Task: estimate the DFT-PBEsol result for Sr2Cu3O5 [Immm].
Answer: cell volume per atom 12.2 A^3/atom